Simulation summary

According to r2SCAN, CrVTa10 [C2/m] has a theoretical density of 15.42 g/cm3, an average distance from each atom to its closest neighbor of 2.749 angstrom, a unit-cell edge length a of 9.241 angstrom, a unit cell dimension b of 6.507 angstrom, a lattice parameter c of 7.225 angstrom and a conventional unit cell angle β of 108.6 °. According to r2SCAN, AlTaTiC [P-3m1] has a theoretical density of 7.903 g/cm3, an average distance from each atom to its closest neighbor of 2.321 angstrom, a unit-cell edge length a of 3.064 angstrom, a lattice parameter c of 13.84 angstrom and a shortest Al nearest-neighbor distance of 2.862 angstrom. According to r2SCAN, InAuCa2 [P4/mmm] has a theoretical density of 6.275 g/cm3, an average distance from each atom to its closest neighbor of 3.180 angstrom and an average of the 8 shortest interatomic distances from the Au site of 3.124 angstrom. At the r2SCAN level, ordered Sr0.5Ca0.5Au [Amm2] shows a theoretical density of 7.915 g/cm3, an average distance from each atom to its closest neighbor of 3.043 angstrom, a unit-cell edge length a of 4.619 angstrom, a unit cell dimension b of 4.177 angstrom, a lattice parameter c of 11.34 angstrom and an average distance from the Au site to the atoms in its nearest-neighbour shell of 3.101 angstrom. According to r2SCAN, TiNiSi [C2/m] has a theoretical density of 5.676 g/cm3, an average distance from each atom to its closest neighbor of 2.346 angstrom, a unit-cell edge length a of 9.038 angstrom, a unit cell dimension b of 3.627 angstrom, a lattice parameter c of 6.080 angstrom and a conventional unit cell angle β of 127.8 °. According to r2SCAN+rVV10, ZrSnSeTe3 [P3m1] has a theoretical density of 6.180 g/cm3, an average distance from each atom to its closest neighbor of 2.888 angstrom, a unit-cell edge length a of 3.881 angstrom, a lattice parameter c of 13.84 angstrom and an average of the 6 shortest interatomic distances from the Sn site of 2.982 angstrom. According to r2SCAN, TiZr2Al [I4/mmm] has a theoretical density of 5.421 g/cm3, an average distance from each atom to its closest neighbor of 2.993 angstrom, a unit-cell edge length a of 4.232 angstrom, a lattice parameter c of 8.801 angstrom and an average of the 12 shortest interatomic distances from the Ti site of 3.033 angstrom. At the r2SCAN level, TiAl3 [Pmmm] shows a theoretical density of 3.337 g/cm3, an average distance from each atom to its closest neighbor of 2.719 angstrom, a unit-cell edge length a of 2.960 angstrom, a unit cell dimension b of 3.933 angstrom, a lattice parameter c of 5.507 angstrom and an average of the 12 shortest interatomic distances from the Ti site of 2.821 angstrom. Experimentally, TiAl3 (D0_22, I4/mmm) has a density of 3.45 g/cm³. According to HSE06, HfCaSe3 [P-1] has a theoretical density of 5.493 g/cm3, an average distance from each atom to its closest neighbor of 2.714 angstrom, a unit-cell edge length a of 6.509 angstrom, a unit cell dimension b of 6.884 angstrom, a lattice parameter c of 7.160 angstrom and an average of the 9 shortest interatomic distances from the Ca site of 3.406 angstrom. At the r2SCAN level, ordered Sn2.5Ge0.5C2 [I-4m2] shows a theoretical density of 6.515 g/cm3, an average distance from each atom to its closest neighbor of 2.252 angstrom, a unit-cell edge length a of 3.713 angstrom, a lattice parameter c of 26.41 angstrom and an average distance from the Sn site to the atoms in its nearest-neighbour shell of 2.223 angstrom. According to r2SCAN, vacancy-ordered double perovskite Cs2TeCl6 has a theoretical density of 3.433 g/cm3, an average distance from each atom to its closest neighbor of 2.816 angstrom, a unit-cell edge length a of 10.55 angstrom and a mean Cl NN distance of 2.555 angstrom. Experiment gives Cs2TeCl6 (Fm-3m) a density of 3.51 g/cm³ (cubic) and a = 10.47 Å (K2PtCl6 type (J1_1)). According to PBEsol, In2CuAu [Amm2] has a theoretical density of 10.57 g/cm3, an average distance from each atom to its closest neighbor of 2.757 angstrom and an average of the 13 shortest interatomic distances from the Au site of 2.937 angstrom.